First-principles data

With perturbation theory (r2SCAN+U), we obtain for O4WZn2 [#15] an electronic dielectric constant supplied to AMSET of 6.3.

Calculations on ZnAs2Cl2 [R-3m] (temperature: 900, bands: hse06, carriers: electrons, doping: 19) with perturbation theory (r2SCAN) yield an electronic dielectric constant supplied to AMSET of 5.9.